DFT-LDA run on perovskite-phase BaTiO3 with Sn occupying 4 of the Ti sites in 8 formula units, 1 SQS, stress = 0, SG Cc, pseudocubic a ≤ b ≤ c (remark: not checked against measurements; includes local shifts around the defects) finished: average Ti polar off-centering along a = 0.052 Å, average polar displacement of Ti along b = 0.063 Å, mean Ti polar displacement ⟨uc⟩ = 0.063 Å
DFT (PBEsol) run on rutile TiO2 with 2 Al for Ti and 1 O vacancy in 8 formula units, lowest arrangement found, stress-free, space group Cm, the ideal rutile cell's axes a ≤ b (remark: not checked against measurements; a lower form of the rutile cell exists; undoped rutile TiO2 comes out much too soft; includes local shifts around the defects) finished: average Ti polar off-centering along a = 0.043 Å, average polar displacement of Ti along b = 0.043 Å, mean Ti polar displacement ⟨uc⟩ = 0.045 Å, P_ionic from formal oxidation states = 13.7 μC/cm²
DFT-LDA run on perovskite SrTiO3 with 1 Zr for Ti in 4 formula units, (001) film at +3% biaxial strain, space group P1, pseudocubic axes a ≤ b (remark: not checked against measurements; for one orientation of the dopants; omits the quantum motion that keeps real SrTiO3 non-polar; includes local shifts around the defects) finished: average Ti polar off-centering along a = 0.135 Å, average polar displacement of Ti along b = 0.137 Å, mean Ti polar displacement ⟨uc⟩ = 0.014 Å
DFT (PBEsol) run on 8-formula-unit SrTiO3 perovskite supercell with 1 Nb substituted for Ti and 1 N for O, stress-free P1 cell, most stable ordering found, pseudocubic frame with a ≤ b ≤ c (remark: not checked against measurements; omits the quantum motion that keeps real SrTiO3 non-polar; includes local shifts around the defects) finished: average Ti polar off-centering along a = 0.039 Å, average polar displacement of Ti along b = 0.054 Å, mean Ti polar displacement ⟨uc⟩ = 0.093 Å
r2SCAN+rVV10 run on TiO2 (anatase, 8 f.u.) with Ti partially replaced by 1 Gd and 1 Ta, relaxed to zero stress, lowest-energy configuration sampled, SG P1, axes as in ideal anatase, a ≤ b (remark: not checked against measurements; includes local shifts around the defects) finished: average Ti polar off-centering along a = 0.011 Å, average polar displacement of Ti along b = 0.018 Å, mean Ti polar displacement ⟨uc⟩ = 0.065 Å
DFT-LDA run on perovskite CaTiO3 with 2 Ta substituting for Ti and 1 Ca vacancy per 8 formula units, stress-free P1 cell, most stable ordering found, pseudocubic frame with a ≤ b ≤ c (remark: not checked against measurements; includes local shifts around the defects) finished: average Ti polar off-centering along a = 0.015 Å, average polar displacement of Ti along b = 0.016 Å, mean Ti polar displacement ⟨uc⟩ = 0.075 Å
DFT (PBEsol) run on perovskite-phase SrTiO3 with Hf occupying 6 of the Ti sites in 8 formula units, one SQS supercell relaxed to zero stress, P21 symmetry, pseudocubic a ≤ b ≤ c (remark: not checked against measurements; omits the quantum motion that keeps real SrTiO3 non-polar; includes local shifts around the defects) finished: average Ti polar off-centering along a = 0.000 Å, average polar displacement of Ti along b = 0.000 Å, mean Ti polar displacement ⟨uc⟩ = 0.134 Å
DFT (PBEsol) run on perovskite polymorph of BaTiO3, (001) film clamped to the lattice of SrMoO3, space group Cm, pseudocubic axes a ≤ b (remark: not checked against measurements) finished: average Ti polar off-centering along a = 0.058 Å, average polar displacement of Ti along b = 0.058 Å, mean Ti polar displacement ⟨uc⟩ = 0.152 Å